Compound  Space group  Case  Method  Remark  Result
MgO  Fm-3m  Pt on Mg's site, charge -1, spin 1/2, about D4h symmetry, nucleus: Mg with 6 O at 1.89 to 2.14 Å, 4.34 Å from the atom with the most spin, mean of 2 alike  r2SCAN on HSE06 geometries  -  quadrupole coupling eQVzz/h of ²⁵Mg -15.6 MHz; net spin on the atom (in its Voronoi cell) -0.002 electrons
AlN (aluminium nitride)  -  Mg_{Al}-Zn_{Al} associate, charge +1, spin 3/2, about C1 symmetry, nucleus: Mg with 4 N at 1.98 to 2.25 Å, part of the defect, 2.25 Å from the atom with the most spin  HSE06 hybrid DFT  the ground state is unsure  quadrupole coupling eQVzz/h of ²⁵Mg 20.3 MHz; field-gradient asymmetry η 0.59; net spin on the atom (in its Voronoi cell) 0.038 electrons; net s spin on the atom (in its PAW sphere) -0.005 electrons; net p spin on the atom (in its PAW sphere) 0.012 electrons; net d spin on the atom (in its PAW sphere) 0.007 electrons
monoclinic hafnium(IV) oxide  -  C_{O}-Mg_{Hf} associate, charge 0, spin 1, on the O site with 3 Hf at a mean 2.08 Å, about C1 symmetry, nucleus: Mg with 6 O at 1.99 to 2.31 Å and 1 C at 2.36 Å, part of the defect, 2.36 Å from the atom with the most spin  DD-PBE0 on HSE06 geometries  the ground state is unsure; the sign means little, as η is near 1  quadrupole coupling eQVzz/h of ²⁵Mg 4.01 MHz
α-aluminum(III) oxide  -  Mg_{Al}-Mg_{Al} associate, charge +1, spin 3/2, about C1 symmetry, nucleus: Mg with 6 O at 1.90 to 2.28 Å, part of the defect, 2.01 Å from the atom with the most spin  HSE06 hybrid DFT  the ground state is unsure  quadrupole coupling eQVzz/h of ²⁵Mg -8.19 MHz; field-gradient asymmetry η 0.31; net spin on the atom (in its Voronoi cell) 0.003 electrons; net s spin on the atom (in its PAW sphere) -0.002 electrons; net p spin on the atom (in its PAW sphere) -0.001 electrons; net d spin on the atom (in its PAW sphere) 0.001 electrons